Computed values

| formula | system | functional | remark | result |
|---|---|---|---|---|
| F interstitial in a stack of amorphous SiO2 between two TaN(001) electrodes with 4.0 more O per nm² | interface #1, 1.7 Å from the electrode's outermost atomic layer, 8.0×10¹³/cm² | LAK | one site in one model; not checked against measurements | E^f at EF of the metal electrode, vs. F2 molecules -4.41 eV |
| Si on Ti's site in a stack of amorphous HfO2 and amorphous SiO2 between TiN(001) electrodes with 1.7 more O per nm² | in the electrode's outer plane at interface 1 (with the amorphous HfO2), at a site bonded to 5 N + 1 O, 8.6×10¹³ per cm² | HSE | one site in one model; a hybrid's energy for a metal is a doubtful reference; not checked against measurements | defect formation energy at the Fermi level of the electrode, relative to Si and hcp Ti 3.52 eV |